DFT results

When Y2ScCuAg2O6 [C2] is calculated with DFT-r2SCAN, the Γ-point frequency of the computational cell's topmost phonon branch is 640.0 cm^-1 and the ΔE_mix vs. C2/m Y2ScCu3O6 and C2/m Y2ScAg3O6 is 14.46 meV per atom. When In3GaAs4 [Pmm2] is calculated with DFT-r2SCAN, the Γ-point frequency of the computational cell's topmost phonon branch is 244.7 cm^-1. We ran GAM on RbTlPdF3Br [Pm, No. 6] and found that its Γ-point frequency of the computational cell's topmost phonon branch is 437.2 cm^-1 and its ΔE_mix vs. Amm2 Rb2PdF3Br and Amm2 Tl2PdF3Br is -0.723 meV per atom. We ran DFT-HSE06 on ordered Cd0.5Hg0.25Zn0.25Te0.5Se0.25S0.25 [Pmm2, No. 25] and found that its Γ-point frequency of the computational cell's topmost phonon branch is 255.4 cm^-1 and its ΔE_mix vs. Pmm2 Cd2HgZnSe3S and Pmm2 Cd2HgZnTe3S is 14.48 meV per atom.